First-principles data

gaseous Se(tBu)2, name: bis(tert-butyl)selenium by ωB97M-V//ωB97X-D3(BJ) -> vertical IP 7.77 eV
gaseous TeH(hmds), name: (bis(trimethylsilyl)amido)hydridotellurium by ωB97M-V//ωB97X-D3(BJ) (remark: not checked against measurements) -> vertical IP 8.03 eV, ionization energy (adiabatic) 7.28 eV, adiabatic electron affinity EA_ad 0.98 eV, vertical detachment energy of the anion 2.47 eV
gaseous SbH(tBu)2, name: bis(tert-butyl)hydridoantimony by PBE0-D3(BJ)//ωB97X-D3(BJ) (remark: not checked against measurements) -> vertical IP 7.86 eV, ionization energy (adiabatic) 7.39 eV
gaseous Sc(tBu)Cl2, name: (tert-butyl)dichloroscandium by ωB97M-V//ωB97X-D3(BJ) (remark: not checked against measurements) -> vertical IP 8.42 eV, IE_ad (rearranged cation structure) 7.65 eV, EA_vert 0.69 eV, adiabatic electron affinity EA_ad 1.22 eV, vertical detachment energy of the anion 1.60 eV
gaseous CoCp(CO)(NMe3), name: carbonyl(cyclopentadienyl)(trimethylamine)cobalt by B2GP-PLYP-D3(BJ)//ωB97X-D3(BJ) (remark: not checked against measurements; a ground state's spin is unsure; spin-contaminated) -> vertical IP 5.98 eV, ionization energy (adiabatic) 5.30 eV, adiabatic electron affinity EA_ad (anion fragments into a weakly bound complex) 0.59 eV
gaseous GeH3(hmds), name: (bis(trimethylsilyl)amino)germane by B2GP-PLYP-D3(BJ)//ωB97X-D3(BJ) (remark: not checked against measurements) -> vertical IP 8.63 eV, ionization energy (adiabatic) 8.09 eV
gaseous Si(NEtMe)(OMe)2, name: (ethylmethylamido)dimethoxosilicon by CCSD(T)//ωB97X-D3(BJ) (remark: not checked against measurements) -> vertical IP 7.01 eV, ionization energy (adiabatic) 5.53 eV, EA_vert 0.44 eV, adiabatic electron affinity EA_ad 1.31 eV, vertical detachment energy of the anion 2.15 eV
gaseous Ta(CH2SiMe3)Cl4, name: tetrachloro(trimethylsilylmethyl)tantalum by ωB97M-V//ωB97X-D3(BJ) (remark: not checked against measurements) -> vertical IP 10.26 eV, EA_vert 2.04 eV, adiabatic electron affinity EA_ad 2.34 eV, vertical detachment energy of the anion 2.64 eV
gaseous BH2(NiPr2), name: (diisopropylamino)borane by B2GP-PLYP-D3(BJ)//ωB97X-D3(BJ) -> vertical IP 9.11 eV
gaseous Zr(NCO)(NMe2)3, name: tris(dimethylamido)(isocyanato)zirconium by B2GP-PLYP-D3(BJ)//ωB97X-D3(BJ) (remark: not checked against measurements) -> vertical IP 8.17 eV, ionization energy (adiabatic) 7.30 eV, adiabatic electron affinity EA_ad -0.11 eV, vertical detachment energy of the anion 0.67 eV
gaseous MnMe(CO)3, name: tricarbonyl(methyl)manganese by CCSD(T)//ωB97X-D3(BJ) (remark: not checked against measurements; a ground state's spin is unsure) -> vertical IP 8.60 eV